DFT results

* Zr8ON2 [#12]: r²SCAN resistivity at 300 K of a square wire 8 nm wide in r2SCAN 75.5 μΩ cm
* B-type holmium(III) oxide: HSE lattice thermal conductivity in its best direction at 300 K by the Boltzmann equation in HSE06 4.87 W/(m K)